First-principles data

Crystal	Space group	Case	Theory	Remark	Result
La2PdIrGa4	Amm2	-	vdW-DF-cx	doubtful: it includes the strain energy of another functional's geometry	formation energy per atom -0.74 eV atom⁻¹
ZnCd3Te3S	Pmm2, #25	+1% uniaxial strain parallel to [001]	TASK	-	calculated smallest valence-to-conduction band gap at the same k-point 1.652 eV
Ni3La2Ge	P-6m2, #187	-	GGA-PBEsol	-	formation energy per atom -0.49 eV atom⁻¹
PtPdH6	R-3, #148	under biaxial strain of -0.8% in the (10-10) plane	LDA	-	calculated band gap E_g 0.00 eV
Cd4HgSeTe4	I-4	-	GGA-PBEsol	-	formation energy per atom -0.37 eV atom⁻¹
Ba2LaTaO6	R-3	-	r²SCAN	-	cell volume per atom 16.2 Å3/atom
ZnSrCs2Br6	Fm-3m, #225	-	r²SCAN	-	calculated band gap E_g 3.58 eV
In2SrI4	C2/m, #12	under biaxial strain of -2.4% in the (010) plane	r2SCAN50	-	calculated band gap E_g 4.68 eV
HfZrV10	C2/m	-	r²SCAN	-	DOS within ~0.4 eV of E_F 1.564 states/eV per atom
Al5Nb3	Cmmm, #65	-	PET-OMAD-S (machine-learned potential)	without LO-TO splitting	highest phonon wavenumber at q = 0 (without LO–TO splitting) 336 1/cm
L12 Pt3Co	-	under biaxial strain of -1.5% in the (001) plane	r²SCAN	-	mass density 18.70 g/cm³; nearest-neighbor distance averaged over all atoms 2.696 angstrom; smallest first-neighbour distance of cobalt 2.696 angstrom; distance from cobalt to the furthest atom in its first coordination sphere 2.740 angstrom; relative change in the (001) interplanar spacing 1.689 %
PbB2GeO6	R-3	-	r²SCAN	-	lowest Γ-point phonon frequency excluding acoustic modes (imaginary reported as negative) 88.38 1/cm; average high-frequency dielectric constant 3.765; orientationally averaged refractive index in the long-wavelength limit 1.940; optical birefringence (extraordinary minus ordinary) -0.068
Sc2RhNi	P4/mmm	on the lattice of Sc2RhPd	LDA	-	DOS within ~0.2 eV of E_F 0.511 states/eV per atom; average Fermi velocity 4.975 10⁵ m/s
low-pressure magnesium boron nitride	-	under biaxial strain of +1.5% in the (0001) plane	rev-vdW-DF2	-	calculated smallest valence-to-conduction band gap at the same k-point 0.996 eV
indium vanadate	P2/c, #13	keeping the InTaO4 lattice	GW (G0W0 from r2SCAN)	-	calculated band gap E_g 2.75 eV
IrSrGe3	I4mm, #107	-	vdW-DF3-opt2	-	DOS within ~0.2 eV of E_F 0.349 states/eV per atom